Simulation summary

We ran r2SCAN+rVV10 on monoclinic YScBr4Cl2 (space group C2/m) and found that its atomic volume is 30.3 Å³ per atom.

When tetragonal BaLaBiTe (space group P4/mmm) is calculated with HSE (remark: without spin-orbit coupling), the calculated energy band gap is 0.31 eV.